{"compound": "AlGaInMnTi₄", "space_group": "Pmmm", "system": "(210)-oriented surface", "method": "DFT-r2SCAN", "γ_surf [J/m2]": 1.76}
{"compound": "VN₂O₇", "space_group": "P1̄", "method": "r²SCAN+U+rVV10", "density [g/cm^3]": 2.34, "energy above the lowest-energy combination of other phases [meV/atom]": 45}